[r2SCAN with HSE06 band edges] SrO2 (space group C2/c), N dopant on an O site, in equilibrium with the phases into which the crystal would decompose: formation energy with the Fermi level at midgap = 2.67 eV